- vacuum-separated HfO$_2$ (101) slab containing 5 cation planes and constructed from the non-centrosymmetric orthorhombic structure (space group Pca2_1), polar axis c, bare: one-shot HSE06 on r2SCAN+rVV10 orbitals and geometries (remark: not checked against measurements; it may have no barrier to the lower form; only metastable; the k-mesh can miss a band edge) electron affinity (polarization's positive face) 1.40 eV, electron affinity (polarization's negative face) 3.03 eV
- a free-standing (101) film of 8 cation layers cut from polar orthorhombic (Pca21) Hf0.5Zr0.5O2, polar axis c, Hf and Zr in alternate planes, with 1 NH3 taken up on each face per 37 Å² cell: r2SCAN+rVV10 (remark: not checked against measurements; it may have no barrier to the lower form; sensitive to the arrangement of H; only metastable; the k-mesh can miss a band edge) electron affinity (from the bulk band edge, polarization's positive face) 1.04 eV, electron affinity (from the bulk band edge, polarization's negative face) 2.93 eV
- freestanding (100)-oriented cubic fluorite CeO$_2$ (Fm-3m) film 6 cation layers thick, with 1 × (O added as a peroxide) on each face per 29 Å² cell: r2SCAN+rVV10 (remark: not checked against measurements; the k-mesh can miss a band edge) electron affinity (from the bulk band edge, mean of both faces) 5.68 eV
- a free-standing (100) film of 6 cation layers cut from body-centred tetragonal (P42/mnm) ZnO, indexed on a 5.5 × 5.5 × 3.3 Å cell, 2×1 cell, with 2 H2O taken up on each face per 36 Å² cell: one-shot HSE06 on r2SCAN+rVV10 orbitals and geometries (remark: not checked against measurements; sensitive to the arrangement of H; the k-mesh can miss a band edge) electron affinity (from the bulk band edge, mean of both faces) 4.13 eV
- freestanding (001)-oriented film of θ-phase Al$_2$O$_3$ (C2/m, 6 cation layers thick), indexed on a 11.8 × 2.9 × 5.6 Å cell, bare: r2SCAN+rVV10 (remark: not checked against measurements; the k-mesh can miss a band edge) electron affinity (from the bulk band edge, mean of both faces) 4.56 eV
- substrate-free ultrathin film of anatase-type TiO$_2$ (parent space group I41/amd, (101) orientation, 6 cation layers), 2×1 cell, bare, doped with 1 Zr for Ti per 39 Å² cell, dopants in the middle layers: one-shot HSE06 on r2SCAN+rVV10 orbitals and geometries (remark: not checked against measurements; one-shot gaps come out too wide in this compound; the k-mesh can miss a band edge) electron affinity (face with the higher vacuum level) 4.26 eV, electron affinity (face with the lower vacuum level) 4.19 eV, calculated band gap (counting any surface states) 4.16 eV
- a free-standing (001) film of 10 cation layers cut from rutile (P42/mnm) GeO2, 2×2 cell, with 8 H2O taken up on each face per 78 Å² cell: one-shot HSE06 on r2SCAN+rVV10 orbitals and geometries (remark: not checked against measurements; sensitive to the arrangement of H; the k-mesh can miss a band edge) electron affinity (from the bulk band edge, mean of both faces) 3.50 eV
- free-standing (0001) film of hexagonal La$_2$O$_3$, space group P-3m1, 4 cation layers thick, indexed on a 3.9 × 3.9 × 6.1 Å cell, 2×2 cell, with 1 × (3 O replaced by 2 N) on each face per 53 Å² cell: HSE06 on r2SCAN+rVV10 geometries (remark: not checked against measurements; the k-mesh can miss a band edge) electron affinity (from the bulk band edge, mean of both faces) 0.54 eV
- substrate-free ultrathin film of anatase-type TiO$_2$ (parent space group I41/amd, (101) orientation, 6 cation layers), 2×1 cell, bare, doped with 1 Zn for Ti and 1 O vacancy per 39 Å² cell, dopants in the second cation layer: one-shot HSE06 on r2SCAN+rVV10 orbitals and geometries (remark: not checked against measurements; one-shot gaps come out too wide in this compound; the k-mesh can miss a band edge) electron affinity (face near the dopants) 3.87 eV, electron affinity (far face) 4.20 eV, calculated band gap (counting any surface states) 4.12 eV
- freestanding rutile-type TiO$_2$ (P42/mnm) nanosheet with (100) faces and a thickness of 6 cation layers, 2×2 cell, with 1 × (O replaced by 2 Cl) on each face per 54 Å² cell: one-shot HSE06 on r2SCAN+rVV10 orbitals and geometries (remark: not checked against measurements; one-shot gaps come out too wide in this compound; the k-mesh can miss a band edge) electron affinity (from the bulk band edge, mean of both faces) 4.92 eV